Computed values

When RhNb8 (I4/mmm, no. 139) is calculated with BEEF-vdW, the formation energy is -0.14 eV per atom.

We ran HISS on Re3TiS4Se4 (P3m1, no. 156) and found that its density of states within about 0.4 eV of the Fermi level is 0.475 states/eV per atom.

We ran HSE on AlHg2CsTe4 (I222, no. 23) and found that its mean electron effective mass is 0.26 electron masses.

When Al2SSeTe (Cm) (on the lattice of Ga2SSeTe) is calculated with GW (G0W0@HSE06), the calculated smallest direct gap is 2.857 eV.